DFT results

We ran r²SCAN+rVV10 on the band of the rock of CH3 bonded to N (mixed with the rock of CH3 bonded to C; the lower in wavenumber of 2 such; 6 modes per cell) at the reacting site after the step N-H* + Hf(NEtMe)4 → N-Hf(NEtMe)3* + HNEtMe on NH2/H-terminated Si(100)-(2×1) (one of each per dimer, all NH2 on the same side of the dimer row) (1.2 nm² surface cell) (remark: the product may have lower forms) and found that its fraction of the band's vibrational character from the assigned motion is 57 %.

We ran r²SCAN+rVV10 on the band of the umbrella of CH3 bonded to C (mixed with the wag of CH2 bonded to C and N; 2 modes per cell) at the reacting site before the step O-H* + (O)2Hf(NEtMe)2* → (O)3Hf(NEtMe)* + HNEtMe (earlier: Hf(NEtMe)4 binds at O-H and loses NEtMe as HNEtMe, then the grafted group loses NEtMe as HNEtMe to another O-H) on amorphous SiO2 with 4.1 OH per nm² (1.5 nm² cell) (remark: one small patch, and a learned potential made the glass) and found that its fraction of the band's vibrational character from the assigned motion is 74 %.

We ran r²SCAN+rVV10 on the band of the rock of CH3 bonded to N (the highest in wavenumber of 3 such; 3 modes per cell) at the reacting site after the step N-H* + Hf(NMe2)4 → N-Hf(NMe2)3* + HNMe2 on β-Si3N4(10-10) with surface densities of 4.5 nm⁻² for NH2 and 4.5 nm⁻² for NH (1.3 nm² surface cell) (remark: the product may have lower forms) and found that its fraction of the band's vibrational character from the assigned motion is 69 %.